Computed values

We ran ωB97M-V//r2SCAN+rVV10 with a CCSD(T) cluster correction on the reaction N-H* + IMe → N* and (IMe·H)* (IMe = 1,3-dimethylimidazol-2-ylidene) on amorphous Si3N4 surface with 4.3 NH2 nm⁻² and 4.3 NH nm⁻² (1.16 nm² periodic slab model) (remark: r2SCAN+rVV10 missed its lab check on barriers; its edge-sharing tetrahedra may be unusually reactive; one patch of a glass that a learned potential made; the slab has a lower form) and found that its transition-state energy (relative to the separated reactants) is -0.41 eV. When the proton dissociation step [Ni(OH)(H2O)5]^2+ <=> [Ni(OH)2(H2O)4]^+ + H^+ in water is calculated with r2SCAN-D4/SMD//B3LYP-D4 with no outer waters and a literature proton hydration energy (remark: the same calculation in ωB97M-V/SMD missed its lab check; the method's mean absolute error on like measurements is 4.0 log units; a ligand is largely a radical, so the oxidation state is only formal), the pKa at 25 °C is -2.9. When the V_Al–B_Al complex in AlN (charge 0, spin 3/2, about C1 symmetry, nucleus: Al with 4 N at 1.87 to 1.93 Å, 1.93 Å from the atom with the most spin) is calculated with DD-PBE0 on HSE06 geometries (remark: the isotropic part lacks core polarization), the isotropic ²⁷Al hyperfine coupling a is -8.86 MHz and the axial ²⁷Al hyperfine coupling b (A∥ = a + 2b) is 0.21 MHz. When C49 HfSi2 (Cmcm) is calculated with r2SCAN + Boltzmann transport (remark: this method missed its lab check), the phonon-limited resistivity at 673 K (along a) is 35.0 μΩ cm, the phonon-limited resistivity at 673 K (along b) is 91.0 μΩ cm, the phonon-limited resistivity at 673 K (along c) is 28.9 μΩ cm and the phonon-limited resistivity at 673 K (averaged over directions) is 40.4 μΩ cm. When the gas-phase reaction Sc(NEtMe)3 → ScH(NEtMe)2 + MeN=CHMe is calculated with PBE0-D3(BJ), the magnitude of the transition state's imaginary frequency is 258 cm-1, the C-H distance in the transition state (breaking bond) is 2.137 Å, the Sc-N distance in the transition state (breaking bond) is 2.227 Å and the Sc-H distance in the transition state (forming bond) is 1.928 Å. When a Ga atom (bonded to 4 O at 1.83 to 1.89 Å) in a-InGaZnO4 (sample 6, generated by quenching, no defect introduced) is calculated with r2SCAN meta-GGA (remark: such values missed their lab check; a learned potential made the glass), the quadrupole coupling C_Q of ⁷¹Ga is 15.8 MHz and the field-gradient asymmetry η is 0.19. We ran r2SCAN+rVV10 on the band of the antisymmetric deformation of CH3 bonded to C (4 modes per cell) at the reacting site after the step O-H* + Hf(MeCp)2Me(OMe) → O-Hf(MeCp)2(OMe)* + CH4 on (101)-oriented alpha-cristobalite SiO2 with 4.9 Q3 Si-OH surface sites per nm² (slab model with a cell area of 1.6 nm²) (remark: such values missed their lab check in r2SCAN+rVV10; the product may have lower forms) and found that its harmonic wavenumber (intensity-weighted mean) is 1477 cm-1 and its harmonic wavenumber with D in place of H is 1056 cm-1. We ran rev-vdW-DF2 on a 2-atom Ni cluster on CH3-terminated Si(111), with one CH3 per top-layer Si atom (putative global minimum, unreacted with the surface) (remark: the same calculation in r2SCAN+rVV10 missed its lab check; may include a change of the surface itself; an atom lies within the surface) and found that its energy per atom relative to the bulk metal is 1.51 eV. We ran ωB97M-V//ωB97X-D3(BJ) on gaseous BH3(thf) (name: trihydrido(tetrahydrofuran)boron) (remark: not checked against measurements; the ion is at best metastable; a dipole-bound anion wouldn't show in this basis) and found that its adiabatic electron affinity (the anion is in loosely held pieces) is -0.53 eV. When the aqueous cleavage of the Si-N bond of Si(NHSiH3)(NH2)2-NHSiH3 (a cluster model of silicon nitride) by HF2⁻ (3 further explicit waters, etchant at 1 mol/L, associative path) is calculated with LC-ωPBE-D3(BJ)/SMD//B3LYP-D4 (remark: this method missed its lab check), the Gibbs energy of the fourth intermediate relative to the separated reactants (adduct, 25 °C) is 14.2 kJ/mol, the Gibbs energy of the fifth intermediate relative to the separated reactants (adduct, 25 °C) is 13.2 kJ/mol, the Gibbs energy of the fourth transition state relative to the separated reactants (Si-N breaks, 25 °C) is 22.2 kJ/mol and the Gibbs energy of the product complex relative to the separated reactants (25 °C) is -20.0 kJ/mol. We ran PBE0-D3(BJ) on the gas-phase reaction Ta2F10 → 2 TaF5 (remark: not checked against measurements) and found that its dissociation enthalpy at 298 K is 86.3 kJ/mol and its reaction entropy at 298 K and 1 bar is 176 J/(mol K). When rhombohedral Au5Sn (#155) (cell and coordinates from the r²SCAN meta-GGA) is calculated with HSE06 hybrid DFT, the ballistic conductance per area (across the (0001) plane) is 0.471 ×10¹⁵ S/m², the ballistic conductance per area (across the (10-10) plane) is 0.640 ×10¹⁵ S/m², the ballistic conductance per area (across the (11-20) plane) is 0.635 ×10¹⁵ S/m² and the ballistic conductance per area (across the (10-11) plane) is 0.617 ×10¹⁵ S/m². We ran ωB97M-V//ωB97X-D3(BJ) on the gas-phase ion-pair formation e⁻ + ZnEt2(AsH3) → ZnEt(AsH3)⁺ + C2H5⁻ + e⁻ (remark: not checked against measurements) and found that its thermochemical threshold energy at 0 K is 8.51 eV. When the gas-phase oxidative addition of NH3 to Pt(CH2CHCH2)2 to form PtH(CH2CHCH2)2(NH2) is calculated with PW6B95-D3(BJ)//ωB97X-D3(BJ) (remark: the same calculation in ωB97M-V missed its lab check on transition metals' reaction enthalpies), the reaction enthalpy at 298 K is 135.3 kJ/mol. When self-trapped holes (a peroxide at charge +2) in amorphous In-Ga-Zn oxide (In:Ga:Zn = 3:2:1) (on atoms within a few Å of an O site at the top of the valence band, originally bonded to Zn at 1.89 Å, Zn at 1.95 Å, In at 2.00 Å) is calculated with HSE06 hybrid DFT (remark: a learned potential made the glass; not checked against measurements, and a related check on crystals missed; a single hole may be bound too weakly; one site in one model; a lower form of another sort isn't counted), the effective correlation energy U is -0.92 eV. When an O atom (bonded to 3 In and 1 Ga; 2.86 Å from the defect) at an O vacancy holding one H (charge -1; as H on metal; the missing O was bonded to 3 Ga; nearest metals In at 1.6 Å, Zn at 1.7 Å, In at 2.6 Å, Ga at 2.7 Å and Zn at 3.9 Å) in amorphous oxide with a metal composition of In:Ga:Zn = 1:2:1 is calculated with LAK on r2SCAN geometries (remark: such values missed their lab check; a learned potential made the glass; metals trap two of the electrons, and in HSE06 such forms are almost never as stable as charge +1; the sign means little, as η is near 1), the quadrupole coupling C_Q of ¹⁷O is 2.34 MHz.